DFT results

crystal, space group, case, method, remark, result
Ti2Fe2In, P4/mbm, -, MACE-MPA-0 (machine-learned potential), -, E_form -0.15 eV/atom
LaCr2SiGeC, P4mm, -, vdW-DF2, -, E_form -0.28 eV/atom
ordered TiI2.5Br0.5, Amm2, "ε_biax = +3% in the (001) plane, all other strains zero", HSE06+D3, -, calculated E_g^dir 1.617 eV; average of the two in-plane principal stresses (tension taken as positive) 0.992 GPa
SrSnTeO6, P312, -, r2SCAN, -, electron effective mass 0.43 m_e
Na2InBiBr6, R3, -, PBEsol, -, frequency of the lowest Γ-point optical mode (negative values denote imaginary frequencies) 34.81 cm⁻¹
sinoite (Si2N2O), -, +2.4% shear deformation between [100] and [001], r2SCAN, -, total energy per atom referenced to zero strain 1.388 meV/atom; shear stress 1.533 GPa
LaZrN2, R-3m, +2.25% biaxial strain in the (0001) plane, rev-vdW-DF2, -, atomic volume 14.9 A^3/atom
Ti5Co4Al, P4/mmm, -3% (110) biaxial strain, r2SCAN, -, spin polarization near E_F 46.62 %; maximum site-projected spin moment 1.263 μB
Ca2MgGeN, P4/mmm, -, HSE06, -, atomic volume 19.8 A^3/atom
CsAcS2, P6_3/mmc, -, HSE06, -, compression modulus 35 GPa
Ru3RhNiAl5, P4mm, -, PBEsol, without LO-TO splitting, highest Γ-point phonon frequency 378 cm⁻¹
V2FePt5, P-4m2, -, LDA, doubtful, "near-Fermi-level density of states (DOS, window half-width ≈ 0.2 eV) 0.950 states/eV per atom; spin polarization near E_F -45.90 %; maximum site-projected spin moment 2.260 μB"
ordered HgSe0.75Te0.25, R3m, -, r2SCAN, -, E_form -0.22 eV/atom
LuNi2 Laves phase, -, -, LDA (VWN), -, "near-Fermi-level density of states (DOS, window half-width ≈ 0.2 eV) 0.629 states/eV per atom"
MoWCo4Ni2, Cmmm, "ε_biax = +2.4% in the (010) plane, all other strains zero", r²SCAN+rVV10, -, "near-Fermi-level density of states (DOS, window half-width ≈ 0.2 eV) 1.139 states/eV per atom; total energy per atom referenced to zero strain 24.26 meV/atom; average of the two in-plane principal stresses (tension taken as positive) 13.45 GPa"
Mo3Ru2Cu3, R32, -, MACE-MPA-0 (machine-learned potential), without LO-TO splitting, highest Γ-point phonon frequency 281 cm⁻¹